Computed values

DFT (r2SCAN) predicts that UO$_{8}$H$_{7}$P$_{3}$ (space group P2$_{1}$2$_{1}$2$_{1}$, No. 19) has a K$_{0}$ of 16 GPa. r2SCAN+rVV10 predicts that C$_{24}$H$_{38}$Si$_{2}$ (space group P-1, No. 2) has a K$_{0}$ of 11 GPa. DFT (r2SCAN) gives magnesium niobium oxide (Mg$_{3}$Nb$_{2}$O$_{8}$) (space group C2/m, No. 12) a K$_{0}$ of 118 GPa. DFT (r2SCAN) predicts that nickel zinc boride (Ni$_{20}$Zn$_{3}$B$_{6}$) (space group Fm-3m, No. 225) has a K$_{0}$ of 233 GPa.